HSE06 run on tetragonal MgAl2SiN4 (I-42m, #121), Ni_Mg center finished: transition level ε(1+/0) measured from the VBM = 1.00 eV, transition level ε(1+/0) measured down from the CBM = 3.48 eV, transition level ε(0/1-) measured from the VBM = 3.55 eV, transition level ε(0/1-) measured down from the CBM = 0.93 eV